Calculations on a surface Hf atom (bonded to 6 O, and to O of the adsorbate; 1.8 Å below the adsorbate-free surface's top heavy atom) beside the adsorbed product of the step O-H* + O-Ti(OiPr)3* → (O)2Ti(OiPr)2* + iPrOH (earlier: Ti(OiPr)4 binds at O-H and loses OiPr as iPrOH) on (1̄11)-oriented monoclinic HfO₂ after surface hydroxylation (2.3 × 10¹⁴ terminal and 2.3 × 10¹⁴ bridging OH groups/cm²) (adsorption density 0.76 nm⁻²) with r2SCAN ΔSCF on r2SCAN+rVV10 geometries (remark: its lab check passed, but had no case like this; its calibration, in a metal, may not carry over; the product may have lower forms; less sure for a transition metal in a compound) yield a Hf 4f7/2 binding energy (referenced to the vacuum level of the adsorbate-free surface, calibrated to one measured line) of 21.40 eV.